1. SrTiPt2In (No. 119), on the lattice of SrTiPt2Al: DFT-r2SCAN electronic density of states near the Fermi level (within about 0.2 eV) 0.918 states/eV per atom
2. ZnN6 (No. 14), +1.5% uniaxial strain along [010]: r2SCAN+D3(BJ) energy relative to the unstrained structure 0.187 meV/atom, axial stress under uniaxial loading (tensile positive) 0.360 GPa
3. HfZrZnIn (I4/mmm), at 5 GPa: DFT-HSE06 calculated band-gap energy 0.0 eV
4. HfTiMoPt (No. 99): PET-OMat-S (machine-learned potential) V/N 17 Å³/atom